First-principles data

Compound & Case & Theory & Remark & log10(k1/s⁻¹), forward step, T = 200 °C & log10(k1/s⁻¹), forward step, T = 300 °C & log10(k1/s⁻¹), forward step, T = 400 °C \\
\hline
surface reaction CH₃CH₂OH(ad) → CH₂CH₂OH(ad) + H(ad) on ethylbenzene-modified Mo(110) (1.7 molecules nm⁻²) & 1.75 nm² cell, PhEt: ethylbenzene & harmonic transition-state theory on RPBE//rev-vdW-DF2 & the search may have missed a lower arrangement of the layer; the reactant is unbound in this method, so this means little & 2.4 & 4.0 & 5.1 \\
the reaction Ir(CH2CHCH2)(CO)3* → Ir(CO)3* + CH2CHCH2* on Ir(111) precovered with 5.6 CO per nm² & 1.61 nm² cell & harmonic transition-state theory on r²SCAN+rVV10//rev-vdW-DF2 & the same calculation in rev-vdW-DF2 missed its lab check on clean surfaces' barriers; a bond is so stretched that an adsorbate may be little more than its pieces; a ligand is bound by another atom than usual; an adsorbed state may be short-lived; the barrier may be far too high, as the path may not begin at the reactant's lowest pose; may be too fast, as any rise to the separated fragments isn't counted & 0.7 & 2.8 & 4.3 \\